Calculated properties

At the PET-OMat-S (machine-learned potential) level, Al4P2AsSb (Pmm2) (-2% biaxial strain in the (010) plane) (remark: without LO-TO splitting) shows a highest Γ-point phonon frequency of 409 cm⁻¹. At the rigid-ion Morse (force field) level, ordered Ba₀.₅Ca₀.₅TiO₃ (No. 123) (biaxially strained by +3% in the (001) plane, cell otherwise fixed) shows a strain-induced change in total energy of 23.55 meV/atom and an average in-plane stress (tensile positive) of 9.567 GPa.